DFT results

| Crystal | Functional | Remark | ΔE_rxn (species adsorbed separately) [eV] |
|---|---|---|---|
| MoO2F2* dissociation to MoO2F* + F* at the (111) surface of molybdenum | optB88-vdW//rev-vdW-DF2 | this method puts whole depositions too far uphill | -0.38 |
| the reaction CH3C(CH3)C(CH3)CH3* → CH3C(CH2)C(CH3)CH3* + H* on Ru(10-11) | rev-vdW-DF2 | not checked against measurements | -0.60 |